First-principles data

Formula	Space group	Case	Method	Remark	Result
CdCr(BF₄)₂	No. 2	-	r2SCAN+rVV10	-	magnetic moment per atom 0.00 Bohr magnetons per atom
Rb₂Cu₃O₄	No. 166	-	r2SCAN	the magnetic order is undecided	magnetic moment per atom 0.33 Bohr magnetons per atom
Zr₂OsPt	No. 63	nonmagnetic calculation	r2SCAN	-	formation enthalpy -0.85 eV per atom
Y₄O₄S₃	No. 38	-	r2SCAN	-	modulus of rigidity (G) 50 GPa; tensile modulus 128 GPa
Ba₁₂Ho₇AlO₂₄	No. 148	-	HSE06	4f moments left out	magnetic moment per atom 0.00 Bohr magnetons per atom
cubic CoZrF₆	-	-	PBE	-	maximum atomic magnetic moment μ_max 2.59 Bohr magnetons; μ0M 0.00 T
AgHgPd₂Te₂	No. 99	-	r2SCAN+rVV10	-	density 10.12 g/cm3; decomposition energy (negative if stable) 113 meV/atom; E_coh 3.13 eV per atom; D(EF) 0.38 per eV per atom
RaCaSn	No. 62	-	r2SCAN	-	magnetic moment per atom 0.00 Bohr magnetons per atom